We ran TM on a neutral vacancy on the palladium sublattice (V(Pd)) (site 4 of 4) in Ca₃MgPd₈ (Cm) (36 atoms per supercell, pure elements as reference) (remark: doubtful: it includes the strain energy of another functional's geometry) and found that its formation energy is 1.85 eV. We ran GGA-PBEsol on ScHf₂Co₄Si₄ (C2/m) (remark: doubtful: it relaxed to a cell whose proportions differ from the given one's by over 8%) and found that its density of states within about 0.4 eV of the Fermi level is 0.636 states/eV per atom. When a neutral vacancy on the iridium sublattice (V(Ir)) (11-fold site) in HfIr₆Si₄ (P6̄m2) (cell size N_atoms = 33) is calculated with GGA-PBEsol, the density of states within about 0.4 eV of the Fermi level is 0.339 states/eV per atom. When Cl substituting for O in Sc2AsO (R-3m) (14.3% Cl) is calculated with r2SCAN+D3(BJ), the density of states within about 0.4 eV of the Fermi level is 0.353 states/eV per atom. We ran SOGGA on the (100) surface of Na2CN2 (C2/m) (9.5 Å film) (remark: doubtful: it includes the strain energy of another functional's geometry) and found that its surface energy is 0.60 J/m2. We ran GGA-PBEsol on the Y₅PdCu₄(110) surface (P4/mmm) (7.3 Å thick layer) and found that its density of states within about 0.2 eV of the Fermi level is 0.876 states/eV per atom. When barium on the potassium site (Ba(K)) in KCa₂O₆I (R3) (1-in-4 replacement) is calculated with HSE, the calculated widest gap near the Fermi level is 4.078 eV and the calculated gap between filled and empty levels is 0.000 eV. We ran GGA-PBEsol on the CaIrSn₃(100) surface (I4mm) (4.7 Å thick layer) and found that its work function is 4.00 eV. When a neutral vacancy on the niobium sublattice (V(Nb)) in Nb₄NiGa (P4/mcc) (cell size N_atoms = 24) is calculated with HSE, the density of states within about 0.4 eV of the Fermi level is 0.658 states/eV per atom. When the Sr₂AuSb(110) surface (Fm3̄m) (5.5 Å thick layer) is calculated with HSE, the ionization energy is 3.24 eV. When niobium on the titanium site (Nb(Ti)) in TiFe₃C (Pm3̄m) (1-in-8 replacement) is calculated with r²SCAN, the lattice constant a is 3.719 Å, the mean distance from the doped site to its 12 nearest neighbours is 2.629 Å and the change in volume per atom is 0.394 %. When the (100) surface of Zn3STe2 (Imm2) (12.4 Å film) is calculated with HISS (remark: doubtful: it includes the strain energy of another functional's geometry), the surface energy is 0.31 J/m2. We ran HSE06+D3(BJ) on a neutral sulfur-on-selenium antisite defect (S(Se)) (site 8 of 9) in Ti₂Sn₃SSe₉ (P1) (30 atoms per supercell, pure elements as reference) (remark: doubtful: it includes the strain energy of another functional's geometry) and found that its formation energy is -0.28 eV. We ran PET-OMat-S (machine-learned potential) on bismuth on the copper site (Bi(Cu)) in 2H-YCuO₂ (1-in-8 replacement) and found that its substitution energy is 1.68 eV. We ran PET-OMAD-S+D3(BJ) (machine-learned potential) on a neutral Ga vacancy (site 4 of 4) in In4Ga4SSe7 (P1) (32-atom cell, from the pure elements) and found that its formation energy is 1.84 eV. When the ScV₂(110) surface (I4/mmm) (9.0 Å thick layer) is calculated with HSE (remark: doubtful: it includes the strain energy of another functional's geometry), the surface energy is 2.13 J/m2. We ran HSE on MgYAgAu (I4/mmm) and found that its bulk modulus is 72 GPa. We ran r²SCAN on CeAgAs₂ (P4/nmm) (remark: doubtful: it includes the strain energy of another functional's geometry) and found that its formation energy is -0.88 eV/atom. When oxygen on the nitrogen site (O(N)) (next to 3 Hf, 2 N and 3 Ti) in HfZrTiN₃ (P6̄m2) (1-in-24 replacement) is calculated with GGA-PBEsol, the density of states within about 0.4 eV of the Fermi level is 0.294 states/eV per atom. When HfZr₅Ga₂O₂ (Amm2) is calculated with r²SCAN, the mean distance from Hf to its 2 nearest neighbours is 2.225 Å. We ran GGA-PBEsol on antimony on the selenium site (Sb(Se)) (site 1 of 3) in Ag₃PSe₄ (Pmn2₁) (1-in-16 replacement) (remark: doubtful: the moment doesn't fit the electron count, so bands are partly filled on this k-mesh) and found that its net spin moment of the cell is 0.778 μB and its largest spin moment on one atom is 0.163 μB. We ran WC on YSc2Al (P4/mmm) and found that its density of states within about 0.4 eV of the Fermi level is 1.228 states/eV per atom. We ran HSE on Ni₅AuIn₂ (I4/mmm) and found that its calculated band gap is 0.00 eV. When the Rh₂AgGa₂(100) surface (P4/mbm) (3.5 Å thick layer) is calculated with HSE (remark: doubtful: it includes the strain energy of another functional's geometry), the surface energy is 1.62 J/m2.